Calculated properties

| formula | space group | case | theory | remark | partial atomic volume of a single added Al atom [Å3] |
|---|---|---|---|---|---|
| FeCaO2 | P-421m | Al interstitial | r2SCAN+U | with one Fe atom pushed out of its site | 18.5 |